Simulation summary

Task: estimate the RPBE//r2SCAN+rVV10 result for the reaction Ge2H5* → GeH2* + GeH3* (decomposition of an adsorbed fragment; the group's GeH3 moves to a surface Si atom that is two bonds from its site, and its Ge atom bonds to a surface Si atom that is bonded to its site) at the two atoms of one dimer (Si-Ge2H5 and Si-H) on otherwise bare Si0.5Ge0.5(001)-2×1 surface, biaxially strained by −2.0% to match the in-plane lattice of Si (slab model with a 2.36 nm² lateral cell) (remark: not checked against measurements; one random arrangement of the alloy).
Answer: ΔE_rxn, product at the best site found -0.45 eV

Q: What does HSE06-D3(BJ)//r2SCAN+rVV10 give for the reaction MoO2(acac)2 → MoO2(acac)* + acac* (MoO2(acac)2 = bis(acetylacetonato)dioxomolybdenum) on amorphous TiO2 with 4.1 OH per nm² (1.46 nm² cell) (remark: not checked against measurements; one patch of a glass that a learned potential made)?
A: The reaction energy to the adsorbed products, relative to the separated reactants is -2.23 eV.

Q: What does rev-vdW-DF2//r2SCAN+rVV10 give for the reaction O-H* + MoOCl4 → O-MoOCl3* + HCl on 4H-SiC(0001), with one OH on each top Si atom (0.98 nm² cell) (remark: not checked against measurements; on the hexagonally stacked one of this polytype's two terraces)?
A: The reaction energy to the adsorbed products, relative to the separated reactants is 0.55 eV, the overall energy change of reaction from isolated reactants to isolated products is 0.79 eV, the reaction energy from the separated reactants to the separated products, with the surface annealed is 0.37 eV and the desorption energy of the gaseous by-product is 0.24 eV.

Q: What does RPBE//rev-vdW-DF2 give for the reaction AlF3* → AlF2* + F* on Rh(211) (remark: this method puts whole depositions too far uphill)?
A: The ΔE_rxn (species adsorbed separately) is 0.42 eV.

Q: What does HSE06-D3(BJ)//r2SCAN+rVV10 give for the reaction Mg (adatom) + Ga (top layer) → Mg (top layer) + Ga (adatom) (an adatom's exchange into the top layer) on bare GaP(110) surface (slab model with a 1.25 nm² lateral cell) (remark: not checked against measurements)?
A: The ΔE_rxn is 0.30 eV and the ΔE_rxn, product at the best site found is -0.39 eV.

Task: estimate the rev-vdW-DF2 result for the loss of one H atom from adsorbed CH3CH(CH3)NC(CH3)NC(CH2)CH3 to the Al/Ni-terminated NiAl(110) surface, leaving CH3CH(CH3)NC(CH3)NC(CH)CH3* and H* (remark: not checked against measurements).
Answer: ΔE_rxn (species adsorbed separately) -0.14 eV

Q: What does rev-vdW-DF2 give for the reaction Ni(tmeda)Cl2* + SiI3* → Ni(tmeda)Cl* + SiClI3* on Si-terminated NiSi2(111) (tmeda: tetramethylethylenediamine) (remark: this method puts whole depositions too far uphill)?
A: The ΔE_rxn (species adsorbed separately) is -0.54 eV.

Q: What does HSE06-D3(BJ)//r2SCAN+rVV10 with a CCSD(T) cluster correction give for the reaction PH2* + H* → PH* + H2(g) (elimination from an adsorbed fragment; the group's H leaves with the other site's H, and its P atom bonds to that site) at the two atoms of one dimer (Si-PH2 and Si-H) on otherwise H-passivated Si(001)-2×1 surface (slab model with a 2.36 nm² lateral cell) (remark: not checked against measurements)?
A: The overall reaction energy, products separated is 1.24 eV, the ΔEr to the adsorbed product state, prior to desorption is 1.17 eV and the desorption energy of the gaseous product is 0.07 eV.

Q: What does rev-vdW-DF2//r2SCAN+rVV10 give for the reaction CH3* + H* → CH4(g) (recombinative desorption) at two bonded surface atoms (Ga-CH3 and As-H) on otherwise clean GaAs(110) (1.35 nm² cell) (remark: not checked against measurements)?
A: The overall reaction energy, products separated is -0.29 eV, the ΔEr to the adsorbed product state, prior to desorption is -0.43 eV and the desorption energy of the gaseous product is 0.14 eV.

Q: What does r2SCAN+rVV10 give for the reaction NH2* + MeSH → SMe* + NH3 (MeSH = methanethiol) on amorphous Si3N4 with 4.3 NH2 and 4.3 NH per nm² (1.16 nm² cell) (remark: not checked against measurements; its edge-sharing tetrahedra may be unusually reactive; one patch of a glass that a learned potential made; the slab has a lower form)?
A: The reaction energy to the adsorbed products, relative to the separated reactants is -0.61 eV, the overall energy change of reaction from isolated reactants to isolated products is -0.05 eV and the desorption energy of the gaseous by-product is 0.56 eV.

Task: estimate the rev-vdW-DF2 result for CH3C(O)CHC(CH2)O* dissociation into CH3C(CH)O* and CH2CO* on Cu(111) (remark: not checked against measurements).
Answer: ΔE_rxn (species adsorbed separately) 1.32 eV

Q: What does rev-vdW-DF2//r2SCAN+rVV10 give for the reaction [C3H4F3S]* + MoCl5 → Cl* + [C3H4F3S]MoCl4 at a full inhibitor layer of CF3C2H4SH (bound by CF3C2H4SH + OH* → C3H4SF3* + H2O; 2.7 per nm²) on amorphous Al2O3 film surface with an areal OH density of 7.2/nm² (1.11 nm² of surface per supercell) (remark: not checked against measurements; one patch of a glass that a learned potential made; the slab has a lower form)?
A: The overall energy change of reaction from isolated reactants to isolated products is -0.60 eV.

Task: estimate the r2SCAN+rVV10//rev-vdW-DF2 result for SiH(CH3)2* dissociation into SiHCH3* and CH3* on W(110) (remark: not checked against measurements).
Answer: ΔE_rxn (species adsorbed separately) -0.92 eV

Q: What does rev-vdW-DF2//r2SCAN+rVV10 give for the etch step F2(g) → F (near the surface, with no covalent bond to it) + F (on 1 B) (F2 breaking its F-F bond) on monolayer h-BN (simulation box with 1.35 nm² in-plane area) (remark: not checked against measurements; a structure isn't fully relaxed)?
A: The energy of the product state with respect to the non-interacting reactants is -0.39 eV.

Task: estimate the r2SCAN+rVV10//rev-vdW-DF2 result for the dissociation of N(CH3)2* into CH3NCH2* and H* on the Si-terminated HfSi(210) surface (lattice parameters b < c < a) (remark: not checked against measurements).
Answer: ΔE_rxn (species adsorbed separately) 0.19 eV

Q: What does RPBE//rev-vdW-DF2 give for the loss of one H atom from adsorbed CH2 to the N/Ti-terminated TiN(100) surface, leaving CH* and H* (remark: not checked against measurements)?
A: The ΔE_rxn (species adsorbed separately) is 0.76 eV.

Task: estimate the rev-vdW-DF2 result for the reaction C2H5* → CH3* + CH2* on Sc/Si-terminated ScSi(010) (axes c < a < b) (remark: not checked against measurements; the program warned about an electronic state).
Answer: ΔE_rxn (species adsorbed separately) 0.63 eV

Q: What does optB88-vdW//rev-vdW-DF2 give for the reaction HCOOH* → HCOO* + H* on Ir(111) precovered with 11.6 F per nm² (1.03 nm² cell) (remark: not checked against measurements)?
A: The ΔE_rxn (species adsorbed separately) is -0.08 eV.

Task: estimate the rev-vdW-DF2 result for the reaction Ti(CH3NCH2)(N(CH3)2)* → Ti(N(CH3)2)* + CH3NCH2* on Si-terminated C54-TiSi2(111) (remark: this method puts whole depositions too far uphill).
Answer: ΔE_rxn (species adsorbed separately) -0.22 eV

Q: What does ωB97M-V//r2SCAN+rVV10 give for the reaction O-H* + Hf(NMe2)4 → O-Hf(NMe2)3* + HNMe2 (Hf(NMe2)4 = tetrakis(dimethylamido)hafnium) at a full inhibitor layer of HCOOH (bound by HCOOH + OH* → CHO2* + H2O; 4.1 per nm²), less one molecule per cell, on amorphous SiO2 film surface with an areal OH density of 4.1/nm² (1.45 nm² of surface per supercell) (remark: not checked against measurements; one patch of a glass that a learned potential made; the slab has a lower form)?
A: The reaction energy to the adsorbed products, relative to the separated reactants is -2.36 eV and the overall energy change of reaction from isolated reactants to isolated products is -1.75 eV.

Q: What does r2SCAN+rVV10//rev-vdW-DF2 give for SiIN(CH3)2_ads → SiN(CH3)2_ads + I_ads on silicon-terminated tetragonal WSi2(112) (remark: not checked against measurements)?
A: The ΔE_rxn (species adsorbed separately) is -0.11 eV.

Task: estimate the optB88-vdW//rev-vdW-DF2 result for cleavage of hydrogen from surface-bound CH3CHCH2, with CH3CHCH and H both staying adsorbed, on Mo3Si(110) terminated by silicon (remark: not checked against measurements).
Answer: ΔE_rxn (species adsorbed separately) 0.13 eV

Task: estimate the optB88-vdW//rev-vdW-DF2 result for the reaction Mo((CH3)3CN)* → Mo(CH3C(CH2)(CH3)N)* + H* on Si-terminated hexagonal MoSi2(10-11) (remark: this method puts whole depositions too far uphill).
Answer: ΔE_rxn (species adsorbed separately) -0.03 eV

Q: What does rev-vdW-DF2 give for the H-transfer step from adsorbed HCO to the Mo(321) surface, HCO* → CO* + H* (remark: not checked against measurements)?
A: The ΔE_rxn (species adsorbed separately) is -0.43 eV.

Q: What does optB88-vdW//rev-vdW-DF2 give for the reaction Ru(Me-amd)(CO)2* → Ru(Me-amd)(CO)* + CO* on Al-terminated RuAl(100) (Me-amd: N,N'-dimethylacetamidinate) (remark: this method puts whole depositions too far uphill)?
A: The ΔE_rxn (species adsorbed separately) is 0.57 eV.

Task: estimate the RPBE//rev-vdW-DF2 result for the reaction cyclo[C(CH)CHCHCHCH]* → cyclo[CCHCHCHCH]* + CH* on Ni-terminated δ-Ni2Si(100) (axes b < a < c) (remark: not checked against measurements).
Answer: ΔE_rxn (species adsorbed separately) 1.00 eV

Q: What does optB88-vdW//rev-vdW-DF2 give for SiHOC(CH3)(CHC(CH3)(O))* → SiOC(CH3)(CHC(CH3)(O))* + H* on Co/Si-terminated CoSi(100) (remark: not checked against measurements)?
A: The ΔE_rxn (species adsorbed separately) is 0.26 eV.

Task: estimate the RPBE//rev-vdW-DF2 result for cleavage of hydrogen from surface-bound CH3C(CH2)CH3, with CH3C(CH)CH3 and H both staying adsorbed, on TaSi2(10-12) terminated by silicon (remark: not checked against measurements).
Answer: ΔE_rxn (species adsorbed separately) -0.18 eV

Q: What does rev-vdW-DF2 give for the reaction CNH(a) → CN(a) + H(a) on IrSi(011), Si termination, b < a < c axis convention (remark: not checked against measurements)?
A: The ΔE_rxn (species adsorbed separately) is 0.36 eV.

Q: What does rev-vdW-DF2 give for RuO(C6H6)* dissociation into RuO* and C6H6* on Ru(0001) (remark: this method puts whole depositions too far uphill)?
A: The ΔE_rxn (species adsorbed separately) is -0.41 eV.

Q: What does r2SCAN+rVV10 give for the reaction PH3 → PH2* + H* on H-capped germanium (100)-(2×1) surface, one H on each atom of the dimers (1.28 nm² of surface per supercell) (remark: not checked against measurements)?
A: The reaction energy to the adsorbed products, relative to the separated reactants is -0.18 eV.

Task: estimate the rev-vdW-DF2 on r2SCAN+rVV10 geometries result for the reaction Si-O + HF → Si-F + H-O of one molecule with one Si-O bond in amorphous Si42C10O64 cell representing H-free SiOC with 9 at.% C (single 1.67 Å bond picked for low TS energy, attacked Si 4-fold coordinated by O, leaving O 2-fold coordinated by Si, bond angle at that O 133°) (remark: the same calculation in r2SCAN+rVV10 missed its lab check on reaction energies; the glass is a bond-switching model).
Answer: energy of reaction from the separated gas molecule and glass, negative when energetically favored -1.38 eV